TASK predicts that N substituting for O, with H added, near the a-Al₂O₃/a-In₃GaZn₂O₈ interface (0.1 angstroms inside the In₃GaZn₂O₈ (amorphous) from interface 1) (remark: one site in one model; shallow levels aren't counted; the passivant doesn't stay bonded at the defect; includes a wider rearrangement of the stack; its depth differs with its charge) has a lowest-formation-energy charge state with the Fermi level at the valence band edge of amorphous In₃GaZn₂O₈ of 5 e and a defect charge state with the Fermi level at the conduction band edge of amorphous In₃GaZn₂O₈ of 0.00 e.